With r²SCAN, we obtain for a (11-20)-oriented surface of Fe2Co (P-3m1) (7.9 Å film) a surface energy γ of 2.67 J m⁻².

Calculations on a (001)-oriented surface of Ta4Nb (I4/m) (9.8 Å film) with PET-OMat-S (machine-learned potential) yield a surface energy γ of 2.43 J m⁻².

With PBEsol, we obtain for a (001)-oriented surface of LaRhSi2 (Cmcm) (6.3 Å film) a surface energy γ of 1.43 J m⁻².

With r²SCAN+SOC, we obtain for the (110) surface of WPd5Cu4 (P4/mmm) (5.9 Å film) (remark: doubtful: it includes the strain energy of another functional's geometry) a surface energy γ of 1.92 J m⁻².